Calculated properties

PET-OMat-S (machine-learned potential) run on SnGeSi4 (Imm2) finished: bulk modulus K = 70 GPa
PBE+D3(BJ) run on MoSeTe (Pm), sheet, 1 layer finished: mean nearest-neighbour distance = 2.606 Å, thickness between the outermost atoms = 10.44 Å, unit cell dimension a = 3.314 Å, lattice parameter b = 6.177 Å
r2SCAN run on SnGe2SeTe2(11-20) surface (P3m1), 6.3 Å thick finished: mean nearest-neighbour distance = 2.642 Å, vertical distance between the film's topmost and bottommost nuclei = 4.177 Å, min. internuclear distance = 2.530 Å
TPSS run on cubic Laves phase NbCr2, neutral V(Nb), 24-atom host supercell, Cr-rich regime (remark: doubtful: it includes the strain energy of another functional's geometry) finished: formation energy E_f = 4.51 eV
LDA run on L21 FeCo2In finished: Fermi-surface average of vF = 4.948 10⁵ m/s, max. atomic spin moment ms = 2.911 Bohr magnetons
PBE run on Zn2GaAl3O8 (R-3m), neutral V(O) (next to 3 Al and 1 Zn), 28-atom cell, μi = μi(pure element) (remark: doubtful: it includes the strain energy of another functional's geometry) finished: formation energy E_f = 5.66 eV
SevenNet-0 (machine-learned potential) run on ZrTiTe2Se2, sheet finished: mixing enthalpy ΔH_mix with respect to ZrTiSe4 and ZrTiTe4 in the same 2D structure = -1.025 meV per atom
optB88-vdW run on LaPd2Si2 (I4/mmm), Al(Si), biaxial ε∥ = +1.5% on (001), 10% Al finished: electronic density of states near the Fermi level (within about 0.4 eV) = 0.540 states/eV per atom
PBEsol run on Al5GaN6 (P31m) finished: lowest optical phonon frequency at Γ (imaginary shown as negative) = 201.4 cm^-1
PBEsol run on ScIn2AlN4 (Cm), (010) surface, 3.4 Å film finished: γ_surf = 1.35 J m⁻²
PBEsol run on AlCu, (11-20) film, thickness ≈ 8 Å, Sn substituted for the outermost Al finished: mean nearest-neighbour distance = 2.486 Å, thickness between the outermost atoms = 7.998 Å, nearest-neighbour separation between a substitutional atom and the host film = 2.689 Å
HSE06 run on Cd2PCl (P3m1), (11-20) surface, 8.6 Å film finished: electron affinity χ = 4.03 eV
PBE run on Ta3NbC4 (Cmmm), Cl(C) (next to 1 Nb and 5 Ta), 1/16 substitution finished: substitutional energy = 3.13 eV
r2SCAN+rVV10 run on BiSbTe3 (R3m), sheet, thickness 1 layer (remark: doubtful) finished: electron affinity χ = 4.22 eV
rev-vdW-DF2 run on PbZrTe3 (R3m), neutral V(Zr), 35-atom cell, μi = μi(pure element) finished: formation energy E_f = 3.54 eV
r2SCAN run on GaAl2As3 (Imm2), (010) surface, 12.1 Å film finished: γ_surf = 0.88 J m⁻²